Computed values

r²SCAN predicts that a neutral native In interstitial in Ga6In2N7Sb (Pm, No. 6) (calculated in a cell of 32 atoms) has a density of states within about 0.4 eV of the Fermi level of 0.085 states/eV per atom.
rev-vdW-DF2 predicts that Ti6Al2C (Fm-3m) (remark: doubtful: it includes the strain energy of another functional's geometry) has a formation energy of -0.43 eV per atom.
N12-SX gives CaB2F8 (C2/m) a calculated band gap of 10.54 eV.
HISS predicts that OsBaF6(11-20) (R-3, No. 148) (thickness t = 11.2 Å) has a magnetic moment of 0.25 μB per atom.
WC gives the (101) surface of Ta2Al (I4/mcm) (9.9 Å film) a work function of 3.96 eV.
GAM predicts that SnMgK2S4 (I-42m, No. 121) has a volume of 26.5 Å³ per atom.
r2SCAN+D3(BJ) gives Bi2SSeI2 (Pm) a formation energy of -0.62 eV per atom.
r²SCAN predicts that Cu substituting for Zn (3-fold site) in WZn2MgO6 (R3, No. 146) (1 out of 8) has a net spin moment of the cell of 1 μB and a largest spin moment on one atom of 0.657 μB.
r²SCAN predicts that YLiS2(001) (I4_1/amd, No. 141) (thickness t = 11.0 Å) has a calculated band gap of 2.19 eV.
HSE predicts that Hg3CdMgTe5 (Cm, No. 8) has a calculated widest gap near the Fermi level of 0.561 eV and a calculated gap between filled and empty levels of 0.561 eV.
rev-vdW-DF2 gives Cu2Pt3Ti (P2/m, No. 10) a calculated band gap of 0.00 eV.
GGA-PBEsol gives a neutral La vacancy in LaYCN2O2 (P3m1) (28-atom cell, from the pure elements) a formation energy of 12.33 eV.